Simulation summary

compound & system & functional & remark & Ga 2p core-level binding energy shift relative to the Ga average in the defect-free film [eV] \\
\hline
amorphous InGaZnO$_{4}$ generated with a cooling rate of 3 K/ps & Ga atom (neighbours O at 1.79, 1.81, 1.84 and 1.90 Å; nearest metal Ga at 2.94 Å), non-defective cell, melt-quench realization 3 & HSE06 ΔSCF on r²SCAN geometries & not checked against measurements; a learned potential made the glass & -0.26 \\